Calculated properties

5-layer stack of MoS2 in AbA BcB CaC BcB CbC stacking, atomic planes listed from the bottom, A/B/C for anions and a/b/c for cations; rev-vdW-DF2 (remark: not checked against measurements); valence band maximum relative to the vacuum above -5.502 eV; conduction band minimum relative to the vacuum above -4.567 eV